DFT results

1. Cl on the W site at the coincidence interface between tetragonal WSi2(110) and Ti-terminated TiN(111), Γ = 1/0.71 atoms/nm², 4:9 interface supercell, twisted by 0.2°, TiN lattice strained 1.2% and 0.4%: DFT-r2SCAN (remark: not checked against measurements; an idealized interface, with no sites tried inside the TiN) segregation energy at the most stable site, relative to a substitutional site in bulk WSi2 (negative = favorable segregation) -3.44 eV
2. Cu on the Si site at the (114)[1-10] symmetric tilt grain boundary in C11b WSi2, replacing silicon 0.7 Å from the grain-boundary plane, one solute atom for every 0.82 nm²: DFT-r2SCAN (remark: not checked against measurements) bulk-to-segregation-site energy difference for the solute, substitutional in bulk WSi2 as reference (negative = exothermic segregation) -0.87 eV